| formula | system | functional | remark | result |
|---|---|---|---|---|
| β-Ga$_{2}$O$_{3}$($\bar{2}$01) slab in vacuum (2 cation layers, bulk space group C2/m) | indexed on a 12.2 × 3.0 × 5.8 Å cell, bare | r2SCAN+rVV10 | not checked against measurements; the film left that phase as it relaxed, and what it became depends on the search | ⟨M–O⟩ bond length of 2-coordinated O at the higher-vacuum-level termination 1.76 Å; average net Bader charge of O with 2 cation neighbors at the face with the higher E$_{vac}$ -1.23 e; ⟨M–O⟩ bond length of 3-coordinated O at the higher-vacuum-level termination 1.88 Å; average net Bader charge of O with 3 cation neighbors at the face with the higher E$_{vac}$ -1.29 e; ⟨M–O⟩ bond length of 4-coordinated O at the higher-vacuum-level termination 2.01 Å; average net Bader charge of O with 4 cation neighbors at the face with the higher E$_{vac}$ -1.32 e |
| atomic Cl adsorbed on bare cubic TaN(100), distorted | coverage 0.65 per nm² | r2SCAN+rVV10 | the thin slab distorts; the surface is metastable, as it has a lower form | surface distortion energy 0.31 eV; interaction energy of the strained adsorbate and surface in the distortion/interaction analysis -4.87 eV; E$_{ads}$,nl (nonlocal dispersion part of the adsorption energy) -0.14 eV; ΔE$_{ZPE}$ on adsorption 0.03 eV; highest harmonic wavenumber of the adsorbate 307 cm⁻¹ |
| gaseous SbO2Cl | name: chlorodioxoantimony | ωB97M-V//ωB97X-D3(BJ) | not checked against measurements; spin-contaminated | vertical detachment energy of the anion 4.27 eV |
| amorphous phase of In-Ga-Zn-O with 5:1:6 cation stoichiometry | O atom (bonded to 1 In and 3 Zn at 1.94 to 2.10 Å), defect-free, quenched sample 1 | r²SCAN | such values missed their lab check; a learned potential made the glass | ¹⁷O quadrupolar coupling constant C_Q 1.55 MHz; EFG asymmetry parameter η 0.50 |
| amorphous InGaZnO$_{4}$ surface bearing 6.9 OH groups per nm² | reaction O-H* + In(acac)3 → O-In(acac)2* + Hacac (first ligand exchange), 1.16 nm² cell | r2SCAN+rVV10 | crowded by its periodic images; one patch of a glass that a learned potential made | q$_{Bader}$ of the reacting H atom at the TS 0.66 e; q$_{Bader}$ of the reacting In atom at the TS 2.06 e |
| amorphous In-Ga-Zn oxide (In:Ga:Zn = 5:1:3) | O atom (bonded to 1 Ga and 3 Zn at 1.88 to 2.04 Å), defect-free, quenched sample 2 | LAK on r2SCAN geometries | such values missed their lab check; a learned potential made the glass | ¹⁷O quadrupolar coupling constant C_Q -1.51 MHz |
| the gas-phase dissociative ionization e⁻ + SiMe2(OH) → SiMe(OH) + CH3⁺ + 2 e⁻ | - | PBE0-D3(BJ)//ωB97X-D3(BJ) | not checked against measurements | 0 K thermochemical limit for the reaction 12.35 eV |
| gas-phase dissociative ionization e⁻ + Ta(O)H(OiPr)2 → TaH(OiPr)2⁺ + O + 2 e⁻ | - | B2GP-PLYP-D3(BJ)//ωB97X-D3(BJ) | not checked against measurements | 0 K thermochemical limit for the reaction 14.38 eV |
| Hf(MeCp)2Me(OMe) adsorbed on TiN(111), with a full layer of O in the places of the next N | coverage 0.68 per nm², intact | r2SCAN+rVV10 | not checked against measurements; an idealized termination; a bond of the surface opens | adsorption energy (negative if bound) -1.74 eV |
| gas-phase reaction SiH3F → SiH2F + H | - | a collision-limit estimate on ωB97M-V//PBE0-D3(BJ) with Lindemann falloff | not checked against measurements | log10 of the upper-bound first-order rate constant (s⁻¹) at 300 °C under 100 Pa of N$_{2}$ -21.9 |
| intermediate 2 of the Ge(OH)$_{3}$-SnH$_{3}$ + HF$_{2}$⁻ reaction in water (Ge–Sn scission, cluster model of GeSn) | 3 further explicit waters, etchant at 1 mol/L, associative path; at this point: with the bond broken and a new group on the center | B3LYP-D4/C-PCM | - | r(Ge–Sn_leaving) 4.282 Å; length of the new Ge-F bond 1.763 Å; angle between the newly formed bond and the leaving-group bond 155 deg |
| gaseous Zn(EtCp)⁺ | singlet, cation of: (ethylcyclopentadienyl)zinc | ωB97X-D3(BJ) | - | shortest center-to-ligand Zn-C distance 2.129 Å; longest Zn(center)–C(ligand) distance 2.157 Å |